TiNi4Al5 in P4/mmm, (110) surface, 6.0 Å film / MEAM (force field) / E_surf 1.57 J/m^2
tetragonal Al2MoO6(001) surface in P42/mnm, 17.1 Å thick / LAK (remark: doubtful: it includes the strain energy of another functional's geometry) / E_surf 1.53 J/m^2
Zr3ScCo8Al4 in Pm-3m / PBEsol+DMFT / maximum PM-phase persistent d-shell moment 0.325 μ_B / max. d-shell μ_inst 1.422 μ_B / effective mass enhancement 1.539
trigonal TaNb2VC2(11-20) surface in P3m1, 4.6 Å thick / r2SCAN+SOC / computed band-gap energy 0.00 eV
rhombohedral BaAu2Sn(10-10) surface in R-3m, 8.2 Å thick / rMS-RPBEl / E_vac − EF 3.16 eV
Pt4GeSi in P4/mmm / LDA / N(E) within ~0.4 eV of EF 0.273 states/eV per atom
monoclinic Pb3CdSSe3(010) surface in Cm, 6.3 Å thick / HSE06 / E_surf 0.38 J/m^2
rhombohedral La2ZnVO6(11-20) surface in R-3, 8.4 Å thick / HSE12 (remark: doubtful: this k-mesh is coarse for a metal) / IP 6.24 eV
tetragonal RuRh4Al5(101) surface in P4/mmm, 8.7 Å thick / HSE06 / E_vac − EF 3.73 eV
6R-CaSi2 in R-3m, neutral vacancy on the Ca sublattice, supercell size: 24 atoms, chemical potential limit: Si-rich / optB86b-vdW (remark: doubtful: it includes the strain energy of another functional's geometry) / E_f 1.47 eV
tetragonal Fr2SnI4(100) surface in I4/mmm, 6.1 Å thick / r²SCAN / IP 4.85 eV
tetragonal Y3PdZn2(110) surface in P4/mmm, 7.5 Å thick / SG4 (remark: doubtful) / N(E) within ~0.2 eV of EF 0.962 states/eV per atom
orthorhombic CaFe2Al3 in Cmcm, neutral antisite Al on the Fe sublattice, 24-atom supercell, elemental reference states / r²SCAN / E_f -0.22 eV
MnP-type VS(110) surface, 8.3 Å thick / TM (remark: doubtful: it includes the strain energy of another functional's geometry) / E_surf 1.74 J/m^2
monoclinic KNaRu2O6 in C2/c / PBEsol (remark: not the ground state) / formation energy from the elements -1.20 eV/atom
orthorhombic SrLaAu3(110) surface in Cmcm, 7.9 Å thick / r²SCAN / E_vac − EF 2.82 eV